Calculated properties

[mTASK] Ga3 O14 Si2 Ta1 Zn3 in #150: mean electron mass = 0.37 electron masses
[hybrid DFT (HSE06)] copper(I) tetracyanoborate in #215, (111) plane strained biaxially by -2.4%: theoretical smallest direct gap = 4.935 eV
[hybrid DFT (HSE06)] Au1 Ba2 in #164: bulk modulus = 11 GPa
[DFT-PBEsol] As1 Ga5 P1 Sb3 in #160 (remark: without LO-TO splitting): top optical phonon = 338 cm⁻¹
[DD-r2SCANH] Ag1 Cd2 Ga1 Te4 in #121: theoretical band gap = 1.53 eV
[DFT (r2SCAN)] I5 K4 Li1 in #166: hole mass (harmonic mean over directions) = 5.077 m_e
[DFT-PBEsol] Cu1 Ni2 Sc3 in #123: resistivity at 300 K = 13.6 μΩ cm
[optPBE-vdW] VTa in P4/nmm: volume = 16.0 Å³ per atom
[DFT-PBEsol] Ge2 Si2 Ta1 W1 in #65: lowest optical phonon at the zone centre (negative if imaginary) = 121.6 cm⁻¹, electron-phonon coupling constant λ = 0.226, electrons' mean free path at 300 K = 14.31 nm
[r2SCAN+D3(BJ)-ATM] As1 Ti1 Zr1 in #139: volume = 17.5 Å³ per atom
[DFT-PBEsol] Hg2 S3 Se2 Zn3 in #160: volume = 22.7 Å³ per atom
[SCAN] MgCd3Zn2Se6 in P3m1 (remark: doubtful: it includes the strain energy of another functional's geometry): energy of formation = -0.82 eV per atom
[optB88-vdW] Ir1 Nb3 Ru4 in #139: density of states within about 0.2 eV of the Fermi level = 1.142 states/eV per atom
[PET-MAD-S 1.6 (machine-learned potential)] Sc2Pd2AgAu in Amm2 (remark: without LO-TO splitting): top optical phonon = 241 cm⁻¹
[r2SCAN+D3(BJ)] C2 Cu1 N2 O2 in #2 (remark: not the ground state): energy of formation = -0.31 eV per atom
[r2SCAN+rVV10] Nb1 Ni1 Ti2 in #65: volume = 15.2 Å³ per atom
[DFT-PBEsol] Bi1 La1 O6 Rh1 in #149: transverse speed of sound in a polycrystal = 2.581 km/s, elastic Debye temperature = 355.3 K
[r2SCANh] S2 Te1 Y2 in #164: theoretical band gap = 2.49 eV
[DFT (LDA)] Pd4 W1 in #87: density of states within about 0.2 eV of the Fermi level = 0.756 states/eV per atom
[PET-MAD-S 1.6 (machine-learned potential)] F3 K2 Li1 in #15: volume = 15.8 Å³ per atom
[r2SCAN+SOC] Z phase (NbCrN): density of states within about 0.2 eV of the Fermi level = 0.364 states/eV per atom
[DFT (r2SCAN)] In1 Pd2 Ti1 in #123: lowest optical phonon at the zone centre (negative if imaginary) = 91.29 cm⁻¹
[DFT-PBEsol] Co3 Te4 V1 in #215: volume = 21.1 Å³ per atom
[DFT (r2SCAN)] Ag4 F5 Li1 in #87: lowest optical phonon at the zone centre (negative if imaginary) = -130.4 cm⁻¹